DFT results

| Compound | Symmetry | System | Method | Mean outward shift of the defect site's first shell of neighbours [Å] | Largest shift of a host atom [Å] |
|---|---|---|---|---|---|
| Sn2BiSbSe5 | Cm | neutral Sn on the Bi site (Sn_Bi), 36 atoms per supercell | r2SCAN | 0.028 | 0.164 |
| YTi3Pd12 | P4/mmm | neutral Ti vacancy (V_Ti) (site 2 of 2), 32 atoms per supercell | r2SCAN | -0.010 | 0.183 |
| Sc4Pt2PdCu | R-3m | neutral Pd on the Pt site (Pd_Pt), 32 atoms per supercell | r2SCAN | 0.010 | 0.019 |
| AuAgF6 | P312 | neutral F vacancy (V_F), 24 atoms per supercell | r2SCAN | -0.216 | 0.401 |
| VW2CN2 | P-6m2 | neutral vanadium vacancy (Vac_V), 24 atoms per supercell | r2SCAN | 0.067 | 0.070 |
| Rb2Li2ZrTe4 | C2 | neutral Te vacancy, 36-atom cell | HSE06 | -0.011 | 0.360 |
| MgCd2ZnO4 | P2/m | neutral Zn vacancy, 32-atom cell | r2SCAN | 0.197 | 0.202 |
| YCuSi | Pmmm | neutral Y vacancy (V_Y) (next to 4 Cu and 8 Si), 24 atoms per supercell | PBEsol | -0.018 | 0.043 |
| MgInAl | I4mm | neutral Al vacancy (V_Al), 27 atoms per supercell | r2SCAN | -0.015 | 0.306 |
| Mg6CuGa2 | P-62m | neutral Mg vacancy (12-fold site), 27-atom cell | r2SCAN | -0.107 | 0.282 |
| Ga3Al3P5As | P2 | neutral Ga-on-P antisite (site 1 of 3), 24-atom cell | r2SCAN | 0.091 | 0.123 |
| EuMg2Sb2 | P-3m1 | neutral Mg vacancy (V_Mg), 30 atoms per supercell | PBEsol | 0.043 | 0.176 |
| ordered Ge0.0625Si0.9375 | Pmm2 | neutral Si vacancy (V_Si) (site 4 of 11), 32 atoms per supercell | PBEsol | -0.196 | 0.405 |
| InGa2P3 | P-4m2 | neutral Ga vacancy (site 1 of 2), 24-atom cell | r2SCAN | -0.023 | 0.093 |
| AgCuAsO4 | I-4 | neutral Cu on the Ag site (Cu_Ag), 28 atoms per supercell | r2SCAN | -0.206 | 0.208 |
| HfPt2S2Se4 | P3m1 | neutral S vacancy (next to 3 Hf), 36-atom cell | r²SCAN+D3(BJ) | 0.009 | 0.047 |